First-principles data

Q: What does harmonic transition-state theory on r2SCAN+rVV10//rev-vdW-DF2 give for the reaction MoO2Br2* + SiCl3* → MoO2Br* + SiBrCl3* on the Si-terminated Mo3Si(110) surface (remark: the same calculation in rev-vdW-DF2 missed its lab check on barriers)?
A: The log10(k_f/s⁻¹) at 200 °C, per site at unit coverages is -0.1, the log10(k_f/s⁻¹) at 300 °C, per site at unit coverages is 2.4 and the log10(k_f/s⁻¹) at 400 °C, per site at unit coverages is 4.1.

Task: estimate the HSE06+D3(BJ)//r2SCAN+rVV10 result for Mo_2 cluster on α-cristobalite SiO2(101) with 4.9 single silanols per nm² (putative global minimum, unreacted with the surface) (remark: the same calculation in r2SCAN+rVV10 missed its lab check; rests on an intact structure that is metastable against reacting with the surface).
Answer: E_b/n relative to isolated gas-phase atoms (positive = bound) 1.75 eV

Q: What does r2SCAN give for HgPt2Se3 (P-3m1) (r2SCAN structure)?
A: The average Fermi velocity is 5.23 ×10⁵ m/s.

Q: What does r2SCAN+rVV10 give for the reaction Si-C + H2O → Si-OH + H-C of one molecule with one Si-C bond in amorphous Si46N32C26H28 (SiCN:H, [H] = 21 at.%) (for one representative 1.9 Å Si–C bond, attacked Si coordinated by 2 N and 2 C, leaving C by 2 H and 2 Si, at 107°, 110° and 112° to the breaking bond) (remark: this method missed its lab check on reaction energies; the glass is a bond-switching model; this glass's gap and easiest reactions may be those of defects)?
A: The ΔE_rxn (vs. free molecule + empty glass, negative = favourable) is -0.64 eV.